First-principles data

* monoclinic K2ReF7 in C2/c, #15: HSE06 hybrid DFT theoretical band gap 3.63 eV
* RbRhAs2O7 in P-1: r2SCAN meta-GGA distance to the convex hull 0.0 meV/atom, cohesive energy of the solid 4.27 eV per atom, D_calc 4.68 g cm⁻³
* ScNi2Rh in P4/mmm: r2SCAN meta-GGA bulk modulus B 169 GPa
* monoclinic Ca5CdO6 in C2/m, #12: r2SCAN meta-GGA EFG tensor eigenvalue V_zz for Cd 0.24 ×10²¹ V/m², asymmetry parameter of the electric field gradient at Cd 0.11
* rhombohedral Ca2LaZn2Ge2 in R-3m, #166: r²SCAN+rVV10 ω_p 2.43 eV, root mean square (RMS) electron velocity on the Fermi surface 3.51 ×10⁵ m/s, ρλ 30.6 ×10⁻¹⁶ Ω m², ħω_p,min 1.94 eV, ω_p,max 2.65 eV, product of resistivity and electron mean free path along the most favourable axis 27.1 ×10⁻¹⁶ Ω m²
* orthorhombic CaZn2Ti2O7 in Imm2, #44: r2SCAN meta-GGA effective hole mass parallel to a 2.1 mₑ, hole effective mass along the b axis 18 mₑ, m_h* along c 32 mₑ
* monoclinic K2YNpSe4 in P2/m, #10: r²SCAN+rVV10 EFG tensor eigenvalue V_zz for Y 1.28 ×10²¹ V/m², asymmetry parameter of the electric field gradient at Y 0.02
* Li2TcI6 in R-3: r²SCAN+rVV10 electron density-of-states effective mass 4.6 mₑ, 300 K effective density of conduction-band states N_C 2.4e+20 per cm³, energy of the next same-spin conduction band above the lowest conduction band 0.02 eV, hole effective mass 1.3 mₑ, density-of-states mass m_d* for holes 1.7 mₑ, effective valence band density of states (300 K) 5.7e+19 per cm³